{"formula": "interstitial H in non-crystalline In-Zn oxide of metal ratio In:Zn = 1:3", "case": "per-site values, averaged", "xc": "HSE06 (relaxed in HSE06)", "remark": "a learned potential made the glass; not checked against measurements; leaves out levels buried in the valence band, so may be too shallow; some of its traps are shallow in r2SCAN, and may ionise in a larger cell", "filled Kohn-Sham defect level relative to the conduction band minimum (charge -1, as a hydroxyl beside two trapped electrons) [eV]": -0.53}